{"formula": "Pm-3m KTaO3(110)/Pbam Pb3O4(100) interface", "xc": "r2SCAN+rVV10 with HSE06 band edges", "valence offset (film less substrate) [eV]": -0.853, "conduction offset (film less substrate) [eV]": 0.834}
{"formula": "Pm-3m AuZn(100)/I4/mmm Ba4As2O(001)", "xc": "r2SCAN+rVV10", "shortest distance across [Å]": 2.56, "interface dipole [eV]": 2.04}
{"formula": "Fm-3m Rb2O(100)/P-3m1 SnSe2(0001) interface", "xc": "r2SCAN+rVV10 with HSE06 band edges", "valence offset (film less substrate) [eV]": 0.397, "conduction offset (film less substrate) [eV]": 1.88}
{"formula": "BiScO3/Ba0.5Pb0.5Zr0.5Sn0.5O3 interface on Ba0.5Pb0.5Zr0.5Sn0.5O3(001)", "xc": "a dielectric-dependent hybrid+SOC", "hole barrier from the first layer into the second [eV]": 0.416, "calculated first layer's gap [eV]": 3.42, "calculated second layer's gap [eV]": 4.59}